zavaritskite (BiOF) (space group P4/nmm) | r2SCAN+D4 | volumetric mass density 9.40 g/cc | energy relative to competing phases -28 meV atom⁻¹; vs experiment: density = 9.1 g/cm³ (E0_1 type)
RbCrF3 (space group Pm-3m, #221) | r²SCAN | magnetic moment per atom 0.80 Bohr magnetons per atom